Calculated properties

ordered Ga0.5Al0.5P0.5As0.5 in #25, under biaxial strain of -0.5% in the (001) plane by HSE03 => theoretical band gap 1.8 eV
CsP4F13 in #82, -2.25% strain applied along the [001] axis by PBE => lattice parameter a 10.02 Å, c 6.733 Å, theoretical density 2.473 g/cm^3, average nearest-neighbor distance 1.756 Å, shortest P–neighbor distance in the first coordination shell 1.610 Å, distance from phosphorus to the furthest atom in its first coordination sphere 1.647 Å